Crystal, Case, Functional, Remark, Mean length of the bonds involved in the stretch [angstrom]
a-SiO2 surface at a coverage of 4.1 OH/nm², "band of the O-H stretch of hydrogen-bonded OH bonded to Si (the lower in wavenumber of 2 such; one mode per cell) at the reacting site before the step O-H* + O-Hf(OH)3* → (O)2Hf(OH)2* + H2O (earlier: HfCl4 binds at O-H and loses Cl as HCl, then H2O replaces the grafted group's Cl with OH, releasing HCl (three times)), computational cell 1.5 nm² in area", DFT (PBEsol), "one small patch, and a learned potential made the glass", 1.019
amorphous InGaZnO4 with 6.9 OH per nm², "band of the O-H stretch of OH bonded to Ga (one mode per cell) at the reacting site after the step O-Si(SiCl3)Cl2* + H2O → O-Si(SiCl3)Cl(OH)* + HCl (earlier: Si2Cl6 binds at O-H and loses Cl as HCl; SiCl3 = trichlorosilyl), 1.2 nm² cell", DFT (PBEsol), "one small patch, and a learned potential made the glass; another conformer than in r2SCAN+rVV10; the product may have lower forms", 0.973